Simulation summary

DFT (r2SCAN) predicts that a Sn–vacancy defect pair (Sn_{Ga}–V_{Ga}) in wurtzite gallium mononitride (space group P63mc, hexagonal) (charge -2, atom: N with 2 Ga at 1.87 Å and 1 Sn at 1.96 Å, 2.0 Å from the defect) has a ground-state partial charge on nitrogen from Bader analysis of -1.54 e and a change in N Bader charge relative to the perfect crystal of 0.07 e.
r2SCAN on r2SCAN+rVV10 geometries predicts that a surface N atom (bonded to 2 H and Si, and to Si of the adsorbate; donating an H bond to N; 0.1 Å above the adsorbate-free surface's top heavy atom) beside intact adsorbed Si2Cl6 on amorphous Si3N4 surface with 4.3 NH2 and 4.3 NH groups per nm² (coverage 0.86 per nm²) (remark: one small patch, and a learned potential made the glass; the surface is metastable, as it has a lower form) has a Bader effective charge of nitrogen in the ground state of -1.77 e and a q_Bader(N) with the core hole (hole charge included) of -1.56 e.
r2SCAN on r2SCAN+rVV10 geometries gives an N atom (bonded to 2 C, and to Ti of the surface) of intact adsorbed pyridine on clean TiN(100) slab (coverage 0.86 per nm²) a Bader effective charge of nitrogen in the ground state of -1.28 e, a q_Bader(N) with the core hole (hole charge included) of -1.23 e and an adsorbate Bader electron gain in the core-hole state (overstates charge transfer) of 0.64.
r2SCAN on r2SCAN+rVV10 geometries gives an N atom (bonded to 2 C and Si) of gaseous (diethylamino)trimethylsilane (SiMe3(NEt2)) (isolated molecule) a Bader effective charge of nitrogen in the ground state of -1.56 e and a q_Bader(N) with the core hole (hole charge included) of -1.33 e.
r2SCAN on r2SCAN+rVV10 geometries gives a surface N atom (bonded to 3 Al, and to Al of the adsorbate; 0.2 Å above the adsorbate-free surface's top heavy atom; one of 2 alike) beside reacted AlMe2Cl (split into CH3AlCl (on Al and N) and CH3 (on Al)) on clean AlN(10-10) slab (coverage 1.08 per nm²) (remark: other products may be lower) a Bader effective charge of nitrogen in the ground state of -2.40 e, a q_Bader(N) with the core hole (hole charge included) of -1.77 e and a spread of initial-state N 1s binding-energy shifts over like sites (maximum minus minimum) of 0.15 eV.
r2SCAN on r2SCAN+rVV10 geometries predicts that a surface N atom (bonded to H and 2 Si; 1.5 Å below the surface's top heavy atom) of amorphous Si2N2O with 1.7 NH2, 3.4 OH and 3.4 NH per nm² (remark: one small patch, and a learned potential made the glass; the surface is metastable, as it has a lower form) has a Bader effective charge of nitrogen in the ground state of -1.96 e and a q_Bader(N) with the core hole (hole charge included) of -1.52 e.
r2SCAN on r2SCAN+rVV10 geometries predicts that an N atom (in a molecule with no bond to the surface; bonded to 2 C and Zr; one of 4 alike) of intact adsorbed Zr(NMe2)4 on amorphous SiO2 with 4.1 Si-CH3 per nm² (coverage 0.69 per nm²) (remark: one small patch, and a learned potential made the glass) has a Bader effective charge of nitrogen in the ground state of -1.31 e, a q_Bader(N) with the core hole (hole charge included) of -1.21 e, an adsorbate Bader electron gain in the core-hole state (overstates charge transfer) of 0.04 and a spread of initial-state N 1s binding-energy shifts over like sites (maximum minus minimum) of 0.20 eV.
DFT (r2SCAN) predicts that N diffusing interstitially in cubic aluminium (Al) (space group Fm-3m, cubic) (at the highest saddle for diffusion in three dimensions, N next to 4 Al) has a net Bader charge of nitrogen of -2.46 e and a V_Bader(N) of 15.4 Å^3.
DFT (r2SCAN) gives a F–N defect pair (F_{O}–N_{O}) in monoclinic gallium sesquioxide (charge 0, on the O site with 3 Ga at 1.84 to 1.94 Å and the O site with 4 Ga at 1.87 to 2.07 Å, atom: N with 4 Ga at 1.88 to 1.97 Å, part of the defect) a ground-state partial charge on nitrogen from Bader analysis of -1.57 e.
r2SCAN on r2SCAN+rVV10 geometries gives an N atom (in N2; bonded to N) of reacted N2O (split into N2 (on Cu) and O (on Cu)) on pristine copper (111) substrate (coverage 1.14 per nm²) (remark: other products may be lower) a Bader effective charge of nitrogen in the ground state of 0.32 e, a q_Bader(N) with the core hole (hole charge included) of -0.63 e and an adsorbate Bader electron gain in the core-hole state (overstates charge transfer) of 1.01.
DFT (r2SCAN) predicts that a N–H defect pair (N_{O}–H_{i}) in monoclinic hafnium(IV) oxide (charge 0, on the O site with 3 Hf at 2.04 to 2.14 Å, atom: N with 1 H at 1.03 Å, 3 Hf at 2.11 to 2.19 Å and 2 O at 2.58 to 2.63 Å, part of the defect) has a ground-state partial charge on nitrogen from Bader analysis of -1.54 e.
r2SCAN on r2SCAN+rVV10 geometries predicts that an N atom (bonded to 2 C and Si) of intact adsorbed SiH2(NMe2)2 on clean NiAl(110) slab (coverage 1.08 per nm²) (remark: the hole is probably overscreened in this small cell) has a q_Bader(N) with the core hole (hole charge included) of -1.34 e and an adsorbate Bader electron gain in the core-hole state (overstates charge transfer) of 0.65.
r2SCAN on r2SCAN+rVV10 geometries gives a surface N atom (bonded to H and Si, and to Mo of the adsorbate; donating an H bond to N; 0.1 Å below the adsorbate-free surface's top heavy atom) beside the adsorbed product of the step N-H* + MoO2Cl2 → N-MoO2Cl* + HCl on (2×1)-reconstructed Si(100) surface with one Si–NH2 and one Si–H per dimer, all Si–NH2 on the same side of the row (coverage 0.85 per nm²) (remark: the product may have lower forms) a Bader effective charge of nitrogen in the ground state of -1.60 e and a q_Bader(N) with the core hole (hole charge included) of -1.40 e.
r2SCAN on r2SCAN+rVV10 geometries predicts that an N atom (in C6H14N; bonded to 2 C, and to 2 Mo of the surface) of the adsorbed product of the step SiH3(NiPr2) → SiH3* + NiPr2* on pristine molybdenum (110) substrate (coverage 0.89 per nm²) (remark: the product may have lower forms) has a Bader effective charge of nitrogen in the ground state of -1.18 e, a q_Bader(N) with the core hole (hole charge included) of -1.17 e and an adsorbate Bader electron gain in the core-hole state (overstates charge transfer) of 0.61.
DFT (r2SCAN) predicts that a C–vacancy defect pair (C_{B}–V_{B}) in c-boron nitride (charge -2) has a q_Bader(N) for one atom 2.8 Å from the defect center of -2.20 e, a 4-atom average of the B net atomic charge (Bader) at 3.3 Å from the defect center of 2.20 e and a q_Bader(B) for one atom 3.8 Å from the defect center of 2.20 e.